Crystal & Case & Method & Remark & Result \\
\hline
Mo(110) with one threefold-site O atom per two top-layer Mo atoms (2×1 periodicity) & Ga atom (in C2H6Ga; bonded to 2 C, and to 2 O of the surface) of reacted GaMe3 (split into C2H6Ga (on O) and CH3 (on Mo)), coverage 0.89 per nm² & r2SCAN on r2SCAN+rVV10 geometries & other products may be lower & net Bader charge of the gallium atom in the ground state 1.45 e; final-state partial charge on Ga from Bader analysis, including the charge of the core hole 1.74 e; Bader electron gain ΔN of the adsorbate in response to core ionization (overestimates the transferred charge) 0.46 \\
amorphous SiO$_{2}$ surface bearing 4.1 OH per square nanometre & etch step (*O)2SiF(OH) + HF(g) + H2O(g) → (*O)SiF2(OH) + *OH + H2O(g) (HF breaking the Si-O back bond, with H2O as the proton's relay), at a site where one Si atom starts bonded to F at 1.59, O at 1.59, O at 1.61, O at 1.63 Å, 1.45 nm² cell & r2SCAN+rVV10 & this method missed its lab check on barriers; one patch of a glass that a learned potential made; one site of one small amorphous model; the reference surface relaxed to a lower form; the surface is metastable, as it has a lower form & barrier height above an intermediate 0.45 eV; transition state energy with respect to the separated reactants -0.96 eV; E$_{TS}$ − E$_{intermediate}$ for the reverse step 0.35 eV \\
electron-induced dipolar dissociation of gaseous WCl$_{2}$(NH$_{2}$) into Cl⁻ and WCl(NH$_{2}$)⁺ & - & r2SCAN-D4//ωB97X-D3(BJ) & not checked against measurements & thermodynamic threshold (T = 0 K) 8.31 eV \\
Si(100)-(2×1):H with one H on each dimer atom & etch step (*Si)2(*SiH)SiH + MeOH(g) → (*Si)2(*SiH)Si(OCH3) + H2(g) (MeOH replacing H), 1.18 nm² cell & ωB97M-V//r2SCAN+rVV10 & r2SCAN+rVV10 missed its lab check on barriers & intrinsic barrier from the adsorbed state 1.65 eV; transition state energy with respect to the separated reactants 1.32 eV; activation energy of the reverse reaction, measured from the adsorbed products 2.12 eV; maximum energy climb along the path through desorption, from any state to a later one 1.65 eV \\